RuCuZn<sub>2</sub> in No. 225 was studied in DFT (r2SCAN), where its net magnetic moment μ equals 0.00 μ_B/atom.

Si<sub>3</sub>B<sub>4</sub>O<sub>12</sub> in No. 8 was studied in DFT (r2SCAN), where its density equals 1.21 g/cm^3, its energy relative to competing phases equals 37 meV atom⁻¹ and its cohesive energy per atom equals 6.57 eV per atom.